Formula; System; Functional; Remark; E_slab+ads − E_slab − E_ads,free [eV]
benzotriazole adsorbed on α-cristobalite SiO2(101) with 4.9 single silanols per nm²; coverage 0.61 per nm², intact; HSE06-D3//r²SCAN+rVV10; the same calculation in r2SCAN+rVV10 missed its lab check; -1.18